Computed values

* zinc oxide, Si_{i} center, most stable configuration on the diffusion path: PBEsol (remark: a rival form or path lies close; not checked against measurements) relaxation volume in charge state +4 with the Fermi level at the valence band maximum 21.6 Å³, trace of the relaxation volume tensor for q = +4, E_F at the CBM 27.9 Å³
* aluminum nitride, Be_{Al} center, minimum-energy configuration at every charge state: r2SCAN (remark: not checked against measurements) relaxation volume in charge state -1 with the Fermi level at the valence band maximum -4.0 Å³, trace of the relaxation volume tensor for q = -1, E_F at the CBM -10.7 Å³, dE_f/dε_∥ ((001) biaxial strain, tension positive, charge state -1, E_F = E_VBM) -25 meV/%, dE^f/dε under [100] uniaxial tension, charge state -1, E_F = E_V -9 meV/%
* hcp titanium, Ni_{Ti} center: PBEsol (remark: this method missed its lab check) relaxation volume ΔV_rel -8.1 Å³, biaxial strain coefficient of the formation energy, (001) plane, tensile strain positive 58 meV/%, formation energy change per unit tensile strain under [100] uniaxial stress 17 meV/%
* iridium, In_{Ir} center: r2SCAN (remark: the same calculation in PBEsol missed its lab check) relaxation volume ΔV_rel 4.7 Å³, biaxial strain coefficient of the formation energy, (111) plane, tensile strain positive -163 meV/%, formation energy change per unit tensile strain under [100] uniaxial stress -48 meV/%